crystal & symmetry & system & functional & remark & result \\
\hline
2H-SiC & P6$_{3}$mc & neutral silicon vacancy (VSi), 36-atom cell & DFT-LDA & doubtful & net spin moment of the cell 0.222 μB; largest spin moment on one atom 0.259 μB \\
Ga2AsN & Cm & - & DFT (PBEsol) & - & shortest distance between two atoms 1.932 Å \\
Bi4TeS5 & - & sheet & DFT (PBEsol) & - & formation energy -0.30 eV/atom \\
MoSeTe & P6$_{3}$mc & two-dimensional structure, 2 layers & DFT-LDA & doubtful & electron affinity 5.02 eV \\
PdAuSn$_{8}$ & C222 & (010) facet, 11.5 Å film & DFT (PBEsol) & - & work function 4.09 eV \\
In$_{3}$PAsSb & Imm2 & (100) facet, 10.9 Å film & DFT (PBE) & - & calculated smallest direct gap 0.533 eV \\
WV3S4Te4 & P3m1 & - & rVV10 & - & lattice constant a 3.379 Å; lattice constant c 26.54 Å \\
BN & - & silicon-for-boron substitution (SiB) in a sheet, 6.25% Si & HSEsol & - & calculated widest gap near the Fermi level 2.797 eV; calculated gap between filled and empty levels 2.797 eV; net spin moment of the cell 1 μB; largest spin moment on one atom 0.256 μB \\
Ta3As2P & Imm2 & (010) surface, 10.2 Å film & DFT (PBEsol) & - & density of states within about 0.2 eV of the Fermi level 0.462 states/eV per atom \\
MgZnTe2 & R3m & (11-20) surface, 4.4 Å film & DFT (PBEsol) & - & surface energy 0.29 J/m2 \\
AgGaO$_{2}$ & I$\bar{4}$2d & (110) facet, 3.6 Å film & DFT (PBEsol) & - & surface energy 0.52 J/m2 \\
TiNbSi$_{4}$ & Amm2 & neutral niobium vacancy (VNb), 30-atom cell, from the pure elements & DFT (PBE) & - & formation energy 1.71 eV \\